Calculated properties

| compound | space group | system | method | remark | result | measured |
|---|---|---|---|---|---|---|
| CdTiO3 | Imma | - | PBEsol | - | hole mass (harmonic mean over directions) 1.675 m_e | - |
| RbBiO2 | R-3m | - | r²SCAN | - | hole mass (harmonic mean over directions) 1.840 m_e | - |
| gallium selenide | - | atomically thin sheet, +0.5% uniaxial strain along the shortest lattice vector | r²SCAN | - | hole mass (harmonic mean over directions) 2.749 m_e; energy relative to the unstrained cell 0.145 meV/atom; uniaxial stress, positive in tension 0.380 N/m | - |
| ordered Ca0.5Ba0.5O2 | P2_1/c | - | PBEsol | doubtful | hole mass (harmonic mean over directions) 1.166 m_e | - |
| InYAl2N4 | P-42m | - | PBEsol | - | hole mass (harmonic mean over directions) 1.320 m_e; shear modulus (Hill average) 55.10 GPa; Young's modulus (Hill average) 147.9 GPa; elastic constant C11 197.2 GPa; elastic constant C12 131.0 GPa | - |
| InScSi2O7 | C2 | - | r²SCAN | - | hole mass (harmonic mean over directions) 2.435 m_e | - |
| LiPSe2 | Cc | in the LiAsSe2 lattice | LDA | doubtful | hole mass (harmonic mean over directions) 0.817 m_e | - |
| Ba2TiPbO6 | Amm2 | (001) in-plane biaxial strain of +3% | TPSS | - | hole mass (harmonic mean over directions) 1.285 m_e | - |
| monoclinic AlNbO4 | C2/m | - | PW91 | doubtful | hole mass (harmonic mean over directions) 2.980 m_e | - |
| Zr2PbSiO8 | I-4 | - | r²SCAN | doubtful | hole mass (harmonic mean over directions) 2.788 m_e | - |
| ordered ZnS0.4Se0.6 | I-4m2 | (100) in-plane biaxial strain of +0.5% | PBE | - | hole mass (harmonic mean over directions) 0.275 m_e; energy relative to the unstrained cell 0.316 meV/atom; mean in-plane stress, positive in tension 0.591 GPa | - |
| TiSi2O6 | C2 | (001) in-plane biaxial strain of +1.5% | PBE | - | hole mass (harmonic mean over directions) 2.977 m_e; energy relative to the unstrained cell 1.101 meV/atom; mean in-plane stress, positive in tension 1.026 GPa | - |
| ordered In0.2Ga0.8P | Imm2 | - | PBE | - | hole mass (harmonic mean over directions) 0.198 m_e | - |
| Mg2Cd4Se3Te3 | P3m1 | -1.6% uniaxial deformation along [11-20] | PBEsol | - | hole mass (harmonic mean over directions) 0.224 m_e; energy relative to the unstrained cell 1.053 meV/atom; uniaxial stress, positive in tension -0.649 GPa | - |
| GaSc2H9 | P-3m1 | - | PBE | - | hole mass (harmonic mean over directions) 0.697 m_e | - |
| 14H-SiC | P3m1 | -1.6% biaxial strain in the (0001) plane | PBE+D3(BJ) | - | hole mass (harmonic mean over directions) 0.748 m_e | unstrained SiC (phase not stated): hole mass = 1 m_e |
| H2TeO3 | P1 | at 5 GPa | AM05 | - | hole mass (harmonic mean over directions) 1.821 m_e | - |
| BaCaTi2O6 | Fm-3m | (111) in-plane biaxial strain of -1.5% | r²SCAN | doubtful: the result may have an error that comes from the set-up or the analysis | hole mass (harmonic mean over directions) 1.166 m_e | - |
| AgInI2 | - | atomically thin sheet, +1.6% uniaxial strain along the shortest lattice vector | LAK | doubtful | hole mass (harmonic mean over directions) 0.904 m_e | - |
| ordered In0.5Ga0.5S | R3m | - | PBE+D3(BJ) | - | hole mass (harmonic mean over directions) 0.307 m_e; shear modulus (Hill average) 19.65 GPa; Young's modulus (Hill average) 48.82 GPa; elastic constant C11 89.50 GPa; elastic constant C12 26.07 GPa | - |
| magnesium chloride | P4_2/mnm | (001) in-plane biaxial strain of -1% | SCAN | - | hole mass (harmonic mean over directions) 1.422 m_e; energy relative to the unstrained cell 1.194 meV/atom; mean in-plane stress, positive in tension -0.821 GPa | - |
| CdZnSSe | Pmm2 | +2.4% uniaxial deformation along [010] | r²SCAN | - | hole mass (harmonic mean over directions) 0.328 m_e | - |
| SnSi2GeO8 | P1 | - | AM05 | doubtful | hole mass (harmonic mean over directions) 2.781 m_e | - |
| LuHgAlC2 | P-4m2 | - | optB88-vdW | - | hole mass (harmonic mean over directions) 0.655 m_e | - |